tetragonal BaAu3Si (space group No. 129) by DFT-PBEsol => formation energy per atom -0.57 eV atom⁻¹